We ran LDA on In3GaP3As (space group Cm) (+2.4% biaxial strain in the (001) plane) and found that its cell volume per atom is 24.8 Å3/atom. When KNa2CdH5 (space group Immm) is calculated with PBE0-1/3, the theoretical energy gap is 3.14 eV. We ran PBEsol on VFe2 (space group I4/mmm) (remark: doubtful) and found that its ΔH_f is -0.14 eV per atom. We ran r2SCAN on L10 MnPd (space group P4/mmm) (+1% biaxial strain in the (001) plane) and found that its theoretical energy gap is 0.00 eV. We ran PET-OMAD-S (machine-learned potential) on AgAlS2 (space group P3m1) (+0.5% biaxial strain in the (10-10) plane) and found that its softest optical mode frequency at q = 0 (negative if unstable) is 45.25 cm-1. We ran r2SCAN on In4AlAs4Sb (space group R3m) and found that its crystallographic density D_x is 5.261 g/cc, its average nearest-neighbor distance is 2.608 Å, its lattice parameter along the a axis is 4.331 Å, its c-axis lattice parameter is 52.92 Å and its average Al-site bond length (4 nearest neighbors) is 2.607 Å. We ran r2SCAN on SnSi4Ge2C3 (space group Cm) and found that its crystallographic density D_x is 4.530 g/cc, its average nearest-neighbor distance is 2.037 Å, its lattice parameter along the a axis is 17.88 Å, its unit-cell parameter b is 3.469 Å, its c-axis lattice parameter is 5.050 Å and its conventional unit-cell parameter β is 105.3 degrees. When SrB2O4 (space group Cccm) is calculated with SevenNet-l3i5 (machine-learned potential), the isotropic shear modulus μ (Hill approximation) is 51.29 GPa, the Young's modulus (Voigt–Reuss–Hill average) is 128.9 GPa, the ν_VRH is 0.257, the longitudinal wave velocity of the polycrystalline aggregate is 6.500 km/s, the S-wave velocity of the polycrystalline material is 3.719 km/s and the θ_D from elastic constants is 551.8 K. When Ca2Fe4B4ON (space group Cmmm) is calculated with r2SCAN, the cell volume per atom is 10.6 Å3/atom. When TaIrSi (space group F-43m) is calculated with MN12-L, the orientationally averaged effective hole mass (harmonic average) is 0.655 m_e. When Zr3Mo3C4 (space group C2) is calculated with HSE06, the ΔH_f is -0.42 eV per atom. When Ta2MnFeRu4 (space group I4/mmm) is calculated with PBEsol, the softest optical mode frequency at q = 0 (negative if unstable) is 85.26 cm-1. We ran mBEEF on ordered Mg0.75Cd0.25Ge2 (space group R-3m) (remark: doubtful: it includes the strain energy of another functional's geometry) and found that its energy relative to the composition-weighted average of MgGe2 and CdGe2 in their R-3m forms is 8.186 meV/atom. When ordered Mg0.5Hg0.5S (space group R3m) (at 3 GPa) is calculated with HSE06, the theoretical energy gap is 1.77 eV. When Ga2AlAsS3 (space group Cm) is calculated with PBEsol, the cell volume per atom is 22.2 Å3/atom. We ran HSE12s on V3Mo3Ge2Si (space group P-62m) and found that its DOS within ~0.2 eV of E_F is 0.264 states/eV per atom. When ordered Mg1.5Zn0.5Si (space group Pn-3m) is calculated with r2SCAN, the ΔH_f is -0.10 eV per atom. When CsRbLa2O4 (space group P-6m2) (+3% biaxial strain in the (0001) plane) is calculated with PBEsol, the strain energy is 20.60 meV/atom and the mean in-plane normal stress in the tension-positive convention is 5.339 GPa. We ran PBEsol on MgIn2GeN4 (space group I-42m) (-0.5% biaxial strain in the (100) plane) and found that its softest optical mode frequency at q = 0 (negative if unstable) is 138.4 cm-1. When LaAlPAs (space group R3m) is calculated with r2SCAN+D3(BJ)-ATM (remark: doubtful), the orientationally averaged effective hole mass (harmonic average) is 1.019 m_e. When Sn2PbSi (space group P-6m2) (-3% uniaxial strain along [0001]) is calculated with HSEsol (remark: doubtful), the DOS within ~0.2 eV of E_F is 0.134 states/eV per atom. We ran MACE-MPA-0 (machine-learned potential) on Ba2ZnCdSn2 (space group C2/m) (remark: doubtful: the cell and its end members may not have kept one structure) and found that its energy relative to the composition-weighted average of BaZnSn and BaCdSn in their P63/mmc forms is 3.614 meV/atom. We ran MACE-MPA-0 (machine-learned potential) on Hg5S3SeTe (space group R3m) and found that its elastic modulus C44 is 11.94 GPa, its ν_VRH is 0.350, its longitudinal wave velocity of the polycrystalline aggregate is 2.869 km/s, its S-wave velocity of the polycrystalline material is 1.378 km/s and its θ_D from elastic constants is 148.7 K. We ran HSE06 on CdGeBi2 (space group I-42d) (on the lattice of CdPbBi2) and found that its DOS within ~0.2 eV of E_F is 0.077 states/eV per atom.